{"formula": "MnH2Te2", "sg": "C2/m", "xc": "r2SCAN+rVV10", "manganese 3d density of states at the Fermi energy per eV per manganese atom": 0.25, "hydrogen 1s density of states at the Fermi energy per eV per hydrogen atom": 0.001, "tellurium 5s density of states at the Fermi energy per eV per tellurium atom": 0.006, "tellurium 5p density of states at the Fermi energy per eV per tellurium atom": 0.41}
{"formula": "MgTi3V5O16", "sg": "P1", "xc": "r2SCAN+U", "mean atoms-in-molecules (AIM) basin volume for Mg [Å3]": 5.1, "mean atoms-in-molecules (AIM) basin volume for Ti [Å3]": 6.9, "mean atoms-in-molecules (AIM) basin volume for V [Å3]": 7.4, "mean atoms-in-molecules (AIM) basin volume for O [Å3]": 13.2}
{"formula": "Ti3PdC", "sg": "Imma", "xc": "r²SCAN", "optical reflectivity R at 450 nm [%]": 48, "optical reflectivity R at 550 nm [%]": 44, "optical reflectivity R at 633 nm [%]": 49, "optical reflectivity R at 650 nm [%]": 48}
{"formula": "TiCuP2", "sg": "P4/nmm", "xc": "r²SCAN", "position of the reflectivity dip [nm]": 400, "dip reflectivity R_dip [%]": 46}
{"formula": "Tl4OF2", "sg": "I-42m", "xc": "r2SCAN+rVV10", "average Bader charge of Tl [e]": 0.70, "average Bader charge of O [e]": -1.17, "average Bader charge of F [e]": -0.81}
{"formula": "Sr3In2Ga3", "sg": "Cmcm", "xc": "r²SCAN", "DOS at the Fermi level [per eV per atom]": 0.29}
{"formula": "NaVO2F2", "sg": "P21", "xc": "r²SCAN", "elastic stiffness C11 [GPa]": 86.4, "elastic stiffness C12 [GPa]": 43.8, "elastic stiffness C13 [GPa]": 14.8, "elastic stiffness C22 [GPa]": 120, "elastic stiffness C23 [GPa]": 29.0, "elastic stiffness C33 [GPa]": 82.4}
{"formula": "La3Au2", "sg": "C2/m", "xc": "r²SCAN", "V/N [Å^3/atom]": 30.8}